Q: What does LDA give for a 2D form of NbS2H (parallel bilayer, S-on-H stacking)?
A: The ionization energy is 6.41 eV.

Q: What does LDA give for a 2D form of Ca2In2S5?
A: The ionization energy is 5.76 eV.

Task: estimate the BEEF-vdW result for a sheet of NpO2F2 (two layers, parallel, O over O).
Answer: ionization energy 7.80 eV

Task: estimate the rVV10 result for a 2D form of SrH2S2 (parallel bilayer, H-on-Sr stacking).
Answer: ionization energy 5.33 eV

Q: What does HISS give for a sheet of PbZnSeTe (two layers, parallel, Se over Zn) (remark: doubtful)?
A: The ionization energy is 6.05 eV.

Q: What does HSE06 give for a sheet of SnGeTe2 (remark: doubtful)?
A: The ionization energy is 5.06 eV.

Q: What does PBEsol+D3(BJ) give for a 2D form of GaTeSiAs (bilayer, 180° twist, Te on top of Si) (remark: doubtful)?
A: The ionization energy is 5.11 eV.

Q: What does r2SCAN+D4 give for a 2D form of Mg2Ga2S5?
A: The ionization energy is 5.74 eV.

Q: What does r2SCAN+D3(BJ) give for a 2D form of HfSSe (remark: doubtful)?
A: The ionization energy is 6.08 eV.

Q: What does mBEEF give for a 2D form of BSe (parallel bilayer, Se-on-Se stacking)?
A: The ionization energy is 5.97 eV.

Task: estimate the vdW-DF-cx result for a sheet of LaFI2 (two layers, parallel, I over I).
Answer: ionization energy 6.50 eV

Q: What does TASK give for a 2D form of PbAt2 (parallel bilayer, At-on-Pb stacking)?
A: The ionization energy is 6.10 eV.

Task: estimate the rVV10 result for a sheet of VSe2H (two layers, parallel, Se over V).
Answer: ionization energy 5.63 eV

Q: What does r2SCAN+D3(BJ) give for a sheet of In2SeS (two layers, parallel, S over a hollow) (remark: doubtful)?
A: The ionization energy is 5.98 eV.

Q: What does vdW-DF-cx give for a 2D form of ZrSeHI (parallel bilayer, Se-on-Zr stacking) (remark: doubtful)?
A: The ionization energy is 2.88 eV.

Task: estimate the LDA result for a 2D form of CaTlSCl (parallel bilayer, Tl-on-Ca stacking) (remark: doubtful).
Answer: ionization energy 7.11 eV

Q: What does rVV10 give for a 2D form of LuOBr (parallel bilayer, Br-on-Br stacking)?
A: The ionization energy is 7.15 eV.

Q: What does r2SCAN+rVV10 give for a 2D form of Te2Se (bilayer, 180° twist, Te on top of Se) (remark: doubtful)?
A: The ionization energy is 5.76 eV.

Task: estimate the HLE17 result for a 2D form of GeP (parallel bilayer, P-on-Ge stacking).
Answer: ionization energy 6.60 eV

Task: estimate the rev-vdW-DF2 result for a 2D form of WSTe (bilayer, 180° twist, S on top of W) (remark: doubtful).
Answer: ionization energy 3.36 eV

Q: What does rVV10 give for a 2D form of SnHgSe2 (parallel bilayer, Se-on-Se stacking) (remark: doubtful)?
A: The ionization energy is 4.88 eV.

Task: estimate the LDA result for a 2D form of Te2As2S (parallel bilayer, Te-on-Te stacking).
Answer: ionization energy 5.00 eV

Q: What does LDA give for a 2D form of MgSnSi2O6 (remark: doubtful)?
A: The ionization energy is 4.95 eV.

Task: estimate the LDA result for a 2D form of Ge2SeTe (remark: doubtful).
Answer: ionization energy 4.31 eV

Q: What does r2SCAN+D3(BJ) give for a sheet of CaMgSbI (two layers, turned 180°, I over Ca)?
A: The ionization energy is 5.42 eV.

Task: estimate the r2SCAN+D4 result for a 2D form of SiS2 (180°-twisted bilayer with S directly above non-interfacial S).
Answer: ionization energy 6.71 eV

Q: What does HSE06+D3(BJ) give for a 2D form of InGaSe2 (parallel bilayer, Se-on-Ga stacking) (remark: doubtful)?
A: The ionization energy is 5.84 eV.

Task: estimate the r2SCAN+D4 result for a 2D form of GaSe (180°-twisted bilayer with Se directly above non-interfacial Se).
Answer: ionization energy 5.66 eV

Q: What does r2SCAN+D3(BJ) give for a 2D form of Ag2BrI (remark: doubtful)?
A: The ionization energy is 6.30 eV.

Q: What does PBEsol+D3(BJ) give for a 2D form of Ga2TeSe (remark: doubtful)?
A: The ionization energy is 4.98 eV.

Q: What does HSE06@PBE give for a sheet of CdBr2 (two layers, parallel, Br over a deeper Br)?
A: The ionization energy is 7.97 eV.

Q: What does r2SCAN+rVV10 give for a 2D form of SnAt2?
A: The ionization energy is 5.57 eV.